Calculated properties

| Compound | Symmetry | Functional | Density ρ [g cm⁻³] | ΔE vs. competing phases [meV per atom] | E_coh [eV atom⁻¹] | DOS at EF [per eV per atom] |
|---|---|---|---|---|---|---|
| gold iridium oxide Au2IrO3 | Pm, No. 6 | DFT-r2SCAN | 12.18 | 49 | 4.21 | 0.30 |